Calculated properties

Task: estimate the r²SCAN result for a Zn atom (bonded to 5 O; 3.48 Å from the defect) at interstitial H (charge +1; as a hydroxyl; nearest metals Zn at 2.5 Å, In at 2.8 Å, In at 2.8 Å, Ga at 3.0 Å and In at 3.1 Å) in amorphous InGaZnO4 (cooled at 270 K/ps) (remark: such values missed their lab check; a learned potential made the glass).
Answer: C_Q(⁶⁷Zn) 32.4 MHz and EFG asymmetry parameter η 0.34

Q: What does r²SCAN give for B-doped wurtzite GaN with B on 8.33% of cation sites ((0001) film, in-plane biaxial strain 0%, a single quasi-random Ga$_{44}$B$_4$N$_{48}$ configuration) (remark: not checked against measurements)?
A: The thickness coupling coefficient kt² is 0.7 %.

Task: estimate the transition-state theory on rev-vdW-DF2//r2SCAN+rVV10 result for (2,4-dimethylpentadienyl)(ethylcyclopentadienyl)ruthenium adsorbed on Cu$_2$O(100) with bridging OH at an areal density of 5.6/nm², standing in for copper's native oxide (supercell area 1.43 nm², p$_{gas}$ = 10 Pa) (remark: not checked against measurements; crowded by its periodic images).
Answer: log₁₀ of the equilibrium fractional surface coverage of the undissociated molecule at 250 °C, reactions excluded -6.0

Task: estimate the r2SCAN+rVV10 result for the etch step H2O2(g) → H2O (near the surface, with no covalent bond to it) + O (on its neighbour Si and a further Si), with the surface's Si-Si parted (the first reaction of H2O2 near the Si-Si back bond of (*Ge)(*Si)(*SiH)SiH; Ge in place of one of the site's Si neighbours) on Si(100)-(2×1), with one H on each dimer atom (1.18 nm² cell).
Answer: O–O distance at the saddle point, bond broken by the reaction 1.75 Å and lower bound on the imaginary-mode wavenumber of the transition state 379 cm⁻¹

Task: estimate the HSE06-D3(BJ) on r2SCAN+rVV10 geometries result for a parallel bilayer of Bi2Se3 on InSe midway between AbbA BcAbC and AbbA CaBcA stacking (sites labeled bottom to top, uppercase for anions and lowercase for cations, strained to the same lattice parameter) (remark: not checked against measurements; rough at this method's coarser settings).
Answer: potential step ΔV (upper minus lower vacuum) -2.6 mV

Q: What does PBEsol on rescaled r2SCAN geometries (VASP) give for Cd on B's site at the coherent twin boundary on (111) in BAs [F-43m] (a rotation twin, charge -1) (remark: not checked against measurements; uncertain by about 0.005 eV from the potential step across the fault)?
A: The dopant segregation energy at the site closest to the fault plane, taken from the side of the polar fault with the lower dopant energy, negative values meaning segregation is favored is -0.151 eV.

Q: What does rev-vdW-DF2 give for Ru(acac)2(CO)2 adsorbed on Ru(0001) precovered with 1.9 acac per nm² (1.59 nm² cell, acac: acetylacetonate) (remark: this method missed its lab check on clean surfaces)?
A: The surface binding energy of the adsorbate, E$_b$ (negative if bound) is -2.20 eV and the shift in adsorption energy vs. the clean surface (positive if weaker) is 0.68 eV.

Q: What does DD-RSH-CAM give for O-site P (PO) in rutile germania (remark: this method missed its lab check on levels)?
A: The ZPL for capture of a valence-band hole (initial charge state -1) is 4.50 eV, the reorganization energy for hole capture by the q = -1 defect is 1.04 eV, the mean phonon energy E$_{ph}$ for capture of a hole by the -1 charge state is 67 meV, the Huang–Rhys factor S (lower bound, hole capture, q = -1) is 15.6, the crossing-point barrier for nonradiative multiphonon hole capture by the center in charge state -1 is 2.85 eV and the photoluminescence peak energy for radiative recombination of a valence-band hole with the defect in charge state -1 is 3.45 eV.

Q: What does scalar-relativistic Hartree-Fock give for a two-atom system of uncharged As and Br in free space (lowest electronic state found, classical scattering, repulsive part of the potential, vs. center-of-mass energy) (remark: not checked against measurements)?
A: The σ$_{MT}$(E = 100 eV) is 4.31 Å², the σ$_{MT}$(E = 300 eV) is 2.59 Å², the σ$_{MT}$(E = 1000 eV) is 1.41 Å² and the σ$_{MT}$(E = 3000 eV) is 0.738 Å².

Q: What does scalar-relativistic r2SCAN give for a two-atom system of uncharged W and Au in free space (lowest state found, referenced to the free atoms) (remark: not checked against measurements; lacks spin-orbit coupling, which matters here)?
A: The potential energy of interaction with the atoms 1.8 Å apart is 5.728 eV, the potential energy of interaction with the atoms 2 Å apart is 0.229 eV, the potential energy of interaction with the atoms 2.2 Å apart is -1.940 eV and the potential energy of interaction with the atoms 2.4 Å apart is -2.599 eV.

Task: estimate the harmonic transition-state theory on r2SCAN+rVV10//rev-vdW-DF2 result for scission of chemisorbed SiClN(CH$_3$)$_2$ into adsorbed SiN(CH$_3$)$_2$ and adsorbed Cl on CsCl-type RuSi(110) with Ru/Si termination (remark: the same calculation in rev-vdW-DF2 missed its lab check on barriers).
Answer: log10 of the forward rate constant in s⁻¹ at 200 °C 5.8, log10 of the forward rate constant in s⁻¹ at 300 °C 7.3, log10 of the forward rate constant in s⁻¹ at 400 °C 8.4 and log10 k$_b$ (s⁻¹ per site, unit coverages) at 300 °C 10.1

Q: What does transition-state theory on rev-vdW-DF2 with r2SCAN+rVV10's prefactor give for a single Cu adatom on bare InP(110) (remark: the same calculation in r2SCAN+rVV10 missed its lab check on barriers)?
A: The Γ$_{hop}$ per path in the second easiest direction at 25 °C is 0.024 s⁻¹, the Γ$_{hop}$ per path in the second easiest direction at 100 °C is 15 s⁻¹, the Γ$_{hop}$ per path in the second easiest direction at 250 °C is 23000 s⁻¹ and the Γ$_{hop}$ per path in the second easiest direction at 400 °C is 1.3e+06 s⁻¹.

Q: What does HSE06 on r2SCAN geometries give for an O atom (bonded to 4 In; 3.24 Å from the defect) at interstitial H (charge +1; as a hydroxyl; nearest metals In at 2.6 Å, In at 2.6 Å, In at 2.7 Å, In at 3.1 Å and In at 3.3 Å) in In-Ga-Zn oxide (amorphous, 3:1:2 metal atomic ratio) (remark: such values missed their lab check; a learned potential made the glass)?
A: The C_Q (e²qQ/h) of ¹⁷O is 1.70 MHz.

Task: estimate the r2SCAN ΔSCF on r2SCAN+rVV10 geometries result for an O atom (in C7H12HfNO2; bonded to O and Hf) of the adsorbed product of the step O-Hf(C5H5)(NMe2)2* + H2O2 → O-Hf(C5H5)(NMe2)(OOH)* + HNMe2 (earlier: HfCp(NMe2)3 binds at O-H and loses NMe2 as HNMe2) on low-cristobalite SiO$_2$ (101) facet terminated by single silanols at 4.9/nm² (θ = 0.61 nm⁻²) (remark: its lab check passed, but had no case like this; the product may have lower forms).
Answer: initial-state contribution to the substrate-referenced oxygen 1s binding-energy shift 0.66 eV

Task: estimate the harmonic transition-state theory on r2SCAN+rVV10//rev-vdW-DF2 result for MoCl$_4$* + SiCl$_3$* → MoCl$_3$* + SiCl$_4$* on tetragonal MoSi$_2$(112) (Si termination) (remark: the same calculation in rev-vdW-DF2 missed its lab check on barriers; the surface itself rearranges; only an estimate, as no saddle converged).
Answer: log10 of the forward rate constant in site⁻¹ s⁻¹ at 200 °C and unit coverages -4.7, log10 of the forward rate constant in site⁻¹ s⁻¹ at 300 °C and unit coverages -1.8, log10 of the forward rate constant in site⁻¹ s⁻¹ at 400 °C and unit coverages 0.3 and log10 k$_b$ (s⁻¹ per site, unit coverages) at 300 °C -7.1

Task: estimate the harmonic transition-state theory on optB88-vdW//rev-vdW-DF2 result for SiH$_3$CH$_3$(ads) → CH$_3$(ads) + SiH$_3$(ads) on CoSi$_2$(111) with Si termination (remark: the same calculation in rev-vdW-DF2 missed its lab check on barriers).
Answer: log10 of the forward rate constant in s⁻¹ at 200 °C -7.2, log10 of the forward rate constant in s⁻¹ at 300 °C -3.9, log10 of the forward rate constant in s⁻¹ at 400 °C -1.6, log10 k$_b$ (s⁻¹ per site, unit coverages) at 300 °C -7.9 and log10 of the reaction probability per incident gas molecule at 300 °C -15.9

Task: estimate the r2SCAN molecular dynamics result for a PKA on the N sublattice of Si$_3$N$_4$ (silicon nitride) (β-Si3N4 structure, on a threefold axis, bonded to 3 Si, 182-atom cell at 0 K, kicked along [-0.81 1 -0.19 -0.42], 18° from pointing at a bonded neighbour, on a line that passes 0.6 Å from the Si atom 1.6 Å ahead) (remark: not checked against measurements; from the kinematics of one head-on collision with a free atom).
Answer: threshold H ion energy for any lasting displacement damage 124 eV, threshold He ion energy for any lasting displacement damage 45.0 eV, threshold B ion energy for any lasting displacement damage 31.6 eV, threshold F ion energy for any lasting displacement damage 31.8 eV, threshold Ar ion energy for any lasting displacement damage 40.5 eV and threshold As ion energy for any lasting displacement damage 58.6 eV

Task: estimate the r2SCAN+rVV10 result for the reaction Hf(NMe2)4 → C8H23HfN4* + H* (by C-H scission; Hf(NMe2)4 = tetrakis(dimethylamido)hafnium) at a full inhibitor layer of hexanethiol (bound by HexSH → C6H13S* + ½ H2; 6.1 per nm²), less one molecule per cell, on bare Cu(111) slab (lateral cell area: 1.48 nm²) (remark: not checked against measurements; a structure isn't fully relaxed; a surface atom is drawn up, over an unknown barrier; from a constrained structure, not a true saddle; includes a rearrangement of the surface; the inhibitors move aside, over an unknown barrier).
Answer: energy of the transition state with respect to the separated reactants 2.99 eV and activation energy from the adsorbed state 3.55 eV

Q: What does HSE06 on r2SCAN geometries give for a Zn atom (bonded to 3 O; to 4 O without the defect; 1.62 Å from the defect) at an O vacancy (charge 0; the missing O was bonded to 1 Ga and 3 Zn; nearest metals Ga at 1.6 Å, Zn at 1.6 Å, Zn at 1.9 Å, Zn at 2.5 Å and Zn at 3.3 Å) in amorphous In-Ga-Zn oxide (In:Ga:Zn = 1:3:6) (remark: such values missed their lab check; a learned potential made the glass)?
A: The C_Q(⁶⁷Zn) is 15.2 MHz.

Task: estimate the GGA-PBEsol result for Hf$_{0.5}$Zr$_{0.5}$O$_2$:Sb (Pca2₁, 12.5% cation-site substitution, 3.12% of O sites vacant for charge balance) (cell and ions relaxed to zero stress, single Hf$_{14}$Zr$_{14}$Sb$_4$O$_{62}$ SQS cell, single-domain state, 1 along the long axis, 3 along P measured from the fluorite phase) (remark: not checked against measurements).
Answer: elastic stiffness coefficient c44 (Voigt notation) 75 GPa, elastic stiffness coefficient c55 (Voigt notation) 49 GPa and elastic stiffness coefficient c66 (Voigt notation) 95 GPa

Task: estimate the HSE06 on r2SCAN geometries result for an O atom (bonded to 2 In and 2 Zn; 3.90 Å from the defect) (the lower in coupling of 2 such) at an O vacancy holding one H (charge -1; as H on metal; the missing O was bonded to 1 In and 3 Zn; nearest metals In at 1.4 Å, Zn at 1.8 Å, Zn at 2.1 Å, Zn at 2.7 Å and Zn at 3.3 Å) in amorphous indium zinc oxide with an atomic In:Zn ratio of 1:3 (remark: such values missed their lab check; a learned potential made the glass; it may ionize in a larger cell; metals trap two of the electrons, and in HSE06 such forms are almost never as stable as charge +1; the sign means little, as η is near 1).
Answer: C_Q (e²qQ/h) of ¹⁷O -2.86 MHz

Task: estimate the rev-vdW-DF2 result for the reaction Ni(CO)4* → Ni(CO)3* + CO* on Al/Ni-terminated NiAl(110) precovered with 3.2 CH3 per nm² (simulation cell of 0.94 nm² in the surface plane) (remark: this method missed its lab check on clean surfaces' barriers; it binds differently on the clean surface).
Answer: E$_{TS}$(covered) − E$_{TS}$(clean), both relative to the gas phase -1.41 eV

Q: What does scalar-relativistic CCSD(T) give for a two-atom system of uncharged Ar and La in free space (lowest state found, referenced to the free atoms) (remark: not checked against measurements)?
A: The potential energy of interaction with the atoms 2.8 Å apart is 0.377 eV, the potential energy of interaction with the atoms 3 Å apart is 0.223 eV, the potential energy of interaction with the atoms 3.25 Å apart is 0.138 eV and the potential energy of interaction with the atoms 3.5 Å apart is 0.094 eV.

Q: What does r2SCAN-D4/SMD//B3LYP-D4 with 12 explicit outer waters give for the aqueous binding of HPO$_4$²⁻ to [Sr(H$_2$O)$_9$]²⁺ yielding [Sr(HPO$_4$)(H$_2$O)$_7$] + 2 H$_2$O (ligand, in any protonation state: phosphate) (remark: the same calculation in ωB97M-V/SMD missed its lab check; the method's mean absolute error on like measurements is 1.9 log units)?
A: The log K for binding at 25 °C is -0.4.

Q: What does ωB97M-V//ωB97X-D3(BJ) give for gaseous CoCl(NH2) (name: amidochlorocobalt) (remark: not checked against measurements)?
A: The vertical IE is 9.42 eV, the VEA is 1.66 eV, the adiabatic electron affinity is 1.74 eV and the first VDE of the corresponding monoanion is 1.91 eV.

Q: What does r2SCAN+rVV10//rev-vdW-DF2 give for the decomposition of MoNCl$_3$* to MoCl$_3$* + N* on the Mo/N-terminated (001) surface of β-Mo$_2$N (remark: the same calculation in rev-vdW-DF2 missed its lab check; a lower path, on which other bonds change too, may exist; a much lower path may exist)?
A: The energy barrier for the surface reaction from the adsorbed initial state is 1.73 eV.

Q: What does r2SCAN+rVV10 give for AlMe2Cl adsorbed on Ge(111), with one Cl on each top Ge atom (coverage 0.80 per nm², intact) (remark: not checked against measurements)?
A: The adsorption energy with respect to 1/2 (AlMe2Cl)2(g) is 0.34 eV.

Q: What does LDA give for anion-substituted rock-salt Al$_{0.83}$Sc$_{0.17}$N with O on 6.25% of the anion sublattice and compensating vacancies on 2.08% of the cation sublattice (fully relaxed Al$_{39}$Sc$_8$N$_{45}$O$_3$ supercell, one special quasi-random structure) (remark: the same calculation in r2SCAN+rVV10 missed its lab check)?
A: The ΔE vs. wurtzite (B4) is 83.9 meV per formula unit.

Q: What does DD-r2SCAN give for Si-site S (SSi) in 4H-silicon carbide [#186] (at a cubic (k) Si lattice site, total spin moment 0 μB in the +2 charge state and 1 μB in the +1 charge state) (remark: the same atoms are lower as another defect; the carrier changes its orbital on the way; from an extrapolated curve; such barriers missed their lab check, and real ones can be far lower)?
A: The E$_b$,n (classical, CC diagram, q = +2 before capture) is 0.06 eV.

Task: estimate the PBEsol on rescaled r2SCAN geometries result for cleavage on the (100) plane of WSi2 [I4/mmm] (C11b structure, with a stepped cut in a cell of 3.21 × 15.60 Å) (remark: not checked against measurements).
Answer: relaxed cleavage energy (sum over both faces, most stable structure found in r2SCAN) 5.61 J m⁻²

Task: estimate the PBE0-D3(BJ)//ωB97X-D3(BJ) result for the gas-phase dissociative electron attachment e⁻ + AlMe(NEtMe) → AlMe + NEtMe⁻ (remark: not checked against measurements).
Answer: 0 K thermochemical threshold energy 1.88 eV

Task: estimate the r²SCAN result for substitutional H on the N site at a mixed-type threading dislocation with b = a + c in GaN (gallium(III) nitride) [#186] (1/3⟨11-23⟩(1$\bar{1}$00) slip system, dislocation line along [0001], lowest-energy core configuration found, 1 defect per 10.4 Å of dislocation length) (remark: not checked against measurements).
Answer: +2/0 charge-state transition energy at the dislocation core, referenced to the bulk valence band edge 1.31 eV, 0/-2 charge-state transition energy at the dislocation core, referenced to the bulk valence band edge 1.95 eV and charge transition level ε(+2/0) in the bulk, relative to the VBM 1.68 eV